First-principles data

LAK on r²SCAN geometries predicts that an O atom (bonded to 1 Ga and 3 Zn at 1.83 to 2.20 Å) in a-Ga-Zn-O (cation ratio Ga:Zn = 1:5) (defect-free, melt-quenched sample 3) (remark: such values missed their lab check; a learned potential made the glass) has a C_Q (e²qQ/h) of ¹⁷O of 4.84 MHz.

DFT (r2SCAN) predicts that an N atom (bonded to 3 Ti at 2.07 to 2.24 Å and 2 Hf at 2.09 to 2.23 Å; 0.0 Å from the defect's centre; 1.5 Å outside the electrode's outer plane that the polarization points towards) at an O vacancy (1.5 Å outside the electrode's outer plane that the polarization points towards) in a stack of o-phase Hf0.5Zr0.5O2 MIM stack (TiN(111) electrodes, O excess of 5.6 atoms nm⁻²) (remark: one small model of the interface; the oxide has a head-to-head domain wall; includes a wider rearrangement of the stack; atoms move off their sites) has a net atomic charge of N from Bader analysis of the ground state of -1.85 e.

DD-PBE0 on HSE06 geometries gives Al-site Mg adjacent to Al-site Y in α-Al2O3 (charge +2, spin 3/2, about C1 symmetry, nucleus: Mg with 5 O at 1.89 to 2.41 Å, part of the defect, 2.52 Å from the atom with the most spin) (remark: the isotropic part lacks core polarization) an isotropic hyperfine constant a(²⁵Mg) of 1.66 MHz and a ²⁵Mg axial hyperfine parameter b (A∥ = a + 2b) of -0.06 MHz.

harmonic transition-state theory on RPBE//rev-vdW-DF2 predicts that the reaction AlH3(N(CH3)3)* → AlH3* + N(CH3)3* on Ir(111) precovered with 3.1 acac per nm² (1.61 nm² cell, acac: acetylacetonate) (remark: the layer has a lower arrangement that the search missed; the barrier may be far too high, as the path may not begin at the reactant's lowest pose; the layer rearranges into a higher form than its reference, and a lower one may exist; the search may have missed a lower arrangement of the layer; any barrier to entering the layer is left out; only an estimate, as no saddle converged; may be too fast, as any rise to the separated fragments isn't counted) has a log10 of the reactive sticking coefficient at 300 °C, neglecting site blocking by the layer of 0.0.

rev-vdW-DF2 gives cyclo[CH2CH2CH2CH2CH] on the Al/Cu-terminated η2-CuAl(001) surface (b < c < a setting) a shortest C–Al bond length between adsorbate and surface of 2.02 Å and a longest C-C bond length in the adsorbate of 1.55 Å.

transition-state theory on r²SCAN+rVV10 gives one Cl2 molecule in amorphous Si36O75H6 cell representing SiO2 with one OH per six silicon atoms (single-cell bottleneck, center-to-nearest-atom distance 0.73 Å in the pristine glass, closest approach 2.31 Å between Cl and H) (remark: not checked against measurements; the glass is a bond-switching model; uncertain by an order of magnitude or more; a real film may be far more permeable) a log10 permeability coefficient (mol m⁻¹ s⁻¹ Pa⁻¹) for that cell at 200 °C, dilute gas of -25.8 and a log10 permeability coefficient (mol m⁻¹ s⁻¹ Pa⁻¹) for that cell at 400 °C, dilute gas of -22.8.

LAK on r²SCAN geometries predicts that an O atom (bonded to 1 In and 1 Ga; to 2 In and 1 Ga without the defect; 1.60 Å from the defect) at interstitial H (charge -1; as a hydroxyl; nearest metals Ga at 2.3 Å, Ga at 2.5 Å, In at 2.6 Å, In at 3.1 Å and In at 3.2 Å) in amorphous indium gallium zinc oxide with an atomic ratio of In:Ga:Zn = 3:2:1 (remark: such values missed their lab check; a learned potential made the glass; metals trap two of the electrons, and in HSE06 such forms are almost never as stable as charge +1; includes a lasting rearrangement of the glass) has a C_Q (e²qQ/h) of ¹⁷O of 4.21 MHz.

HSE06-D3(BJ)//r²SCAN+rVV10 predicts that the reaction In(NMe3)* + 3 F* → In vacancy + InF3(NMe3)(g) at a top In atom (originally bonded to 3 O and 3 F) on F-terminated bixbyite In2O3(111) (3.4 F nm⁻²) (surface area of 1.78 nm² per cell) (remark: not checked against measurements; a state may be metastable) has an energy change on desorption of the etch product of 5.21 eV.

HSE06 on r²SCAN geometries predicts that a Ga atom (bonded to 4 O; to 5 O without the defect; 2.18 Å from the defect) at an O vacancy with one H 2.8 Å away (charge -1; as H on metal; the missing O was bonded to 2 In, 1 Ga and 1 Zn; the metals nearest to the vacant site are In at 1.5 Å, In at 2.1 Å, Zn at 2.2 Å, Ga at 2.2 Å and Ga at 3.4 Å) in amorphous indium gallium zinc oxide with an atomic ratio of In:Ga:Zn = 3:1:2 (remark: such values missed their lab check; a learned potential made the glass; metals trap two of the electrons, and in HSE06 such forms are almost never as stable as charge +1) has a NQCC C_Q for Ga-71 of 13.7 MHz.

transition-state theory on HSE06-D3(BJ)//r²SCAN+rVV10 predicts that the reaction N-H* + N-Si(NH2)3* → (N)2Si(NH2)2* + NH3 (condensation; following N-H* + SiCl4 → N-SiCl3* + HCl and then N-SiCl3* + NH3 → N-SiCl2(NH2)* + HCl and then N-SiCl2(NH2)* + NH3 → N-SiCl(NH2)2* + HCl and then N-SiCl(NH2)2* + NH3 → N-Si(NH2)3* + HCl; the grafted Si is bonded to one NH of the surface) on β-Si3N4(0001) with respective NH2 and NH surface densities of 6.0 and 6.0 nm⁻² (in-plane supercell area of 1.50 nm²) (remark: not checked against measurements; a higher saddle may lie on the way) has a barrier-crossing rate constant at 100 °C expressed as log10(k/s⁻¹) of -16.3, a barrier-crossing rate constant at 200 °C expressed as log10(k/s⁻¹) of -10.4, a barrier-crossing rate constant at 300 °C expressed as log10(k/s⁻¹) of -6.6 and a barrier-crossing rate constant at 400 °C expressed as log10(k/s⁻¹) of -3.9.

TASK predicts that Ga on Hf's site near the interface of amorphous HfO2 on amorphous InGaZn4O7 (2.1 Å into the amorphous HfO2 from interface 2, at a site bonded to 8 O) (remark: one site in one model; involves a charge at which the stack's own anions bond to each other; the same calculation in HSE06 missed its lab check) has a U_eff (q = +1) of 1.05 eV and a U_eff (q = 0) of -0.58 eV.

DFT (r2SCAN) gives cleavage on the (111) plane of TiO2 (P42/mnm) (rutile-type structure, a corrugated cut whose sides interlock by 0.24 Å, with O outermost on both sides) (remark: this cut was chosen for its relaxed work, and a flat one may break fewer bonds) an energy per unit area to pull the two half-crystals rigidly apart by 1.05 Å of 3.465 J/m², an energy per unit area to pull the two half-crystals rigidly apart by 1.4 Å of 4.384 J/m², an energy per unit area to pull the two half-crystals rigidly apart by 1.9 Å of 5.235 J/m², an energy per unit area to pull the two half-crystals rigidly apart by 2.6 Å of 5.842 J/m² and an energy per unit area to pull the two half-crystals rigidly apart by 3.6 Å of 6.144 J/m².